Calculated properties

| Formula | Space group | Functional | Remark | Formation energy [eV/atom] |
|---|---|---|---|---|
| RbNaSn2Cl6 | R3 | AM05 | doubtful: it includes the strain energy of another functional's geometry | -1.33 |
| TiWS2Te2 | P3m1 | r2SCAN+D3(BJ) | - | -0.76 |
| SrCu2SiSSe3 | P1 | r²SCAN | - | -0.91 |
| MgP4 | P21/c | TPSS | - | -0.38 |